{"compound": "monoclinic ordered PbS₀.₄Te₀.₆", "space_group": "#12", "system": "substitutional arsenic impurity at the tellurium site (site 1 of 2), substituted fraction x = 1/9", "method": "rev-vdW-DF2", "ΔE_sub [eV]": 1.40}